Calculated properties

With r²SCAN+U, we obtain for a neutral V_O center in Li2Mn2Si2O7 (space group Ama2, orthorhombic) (O-rich) a formation energy of 6.0 eV.

With DFT-r2SCAN, we obtain for a neutral V_S center in Ag2ZnSiS4 (space group Pc, monoclinic) (S-rich) a formation energy of 2.5 eV.

Calculations on a neutral N vacancy in Sr2MgN2 (space group I4/mmm) (N-rich) with DFT-r2SCAN yield a formation energy of 0.9 eV.

With DFT-r2SCAN, we obtain for a neutral V_Ag center in Ag2HgGeSe2S2 (space group Pc, monoclinic) (Ag-rich) a formation energy of 0.8 eV.

Calculations on a neutral V_N center in InZr3N2 (space group P63/mmc, hexagonal) (N-rich) with DFT-r2SCAN yield a formation energy of 3.7 eV.

Calculations on a neutral V_Ga center in YPd5Ga2 (space group I4/mmm, tetragonal) (Ga-rich) with DFT-r2SCAN yield a formation energy of 1.5 eV.

With DFT-r2SCAN, we obtain for a neutral V_O center in Y3AlO6 (space group Cmc21, orthorhombic) (O-rich) a formation energy of 6.6 eV.

With r²SCAN+rVV10, we obtain for a neutral V_Bi center in CaAgBi2 (space group P4/nmm, tetragonal) (Bi-rich) a formation energy of 0.6 eV.

Calculations on a neutral V_Sc center in Sc3CoIn2 (space group P4/mmm, tetragonal) (Sc-rich) with DFT-r2SCAN yield a formation energy of 1.5 eV.

With DFT-r2SCAN, we obtain for a neutral V_C center in Ta2Nb2C3 (space group C2/m, monoclinic) (C-rich) a formation energy of 1.6 eV.

Calculations on a neutral V_O center in alpha-quartz SiO2 (space group P3221, trigonal) (O-rich) with r²SCAN+U yield a formation energy of 5.8 eV.

With DFT-r2SCAN, we obtain for a neutral V_O center in Zn2SiO4 phase III (O-rich) a formation energy of 5.2 eV.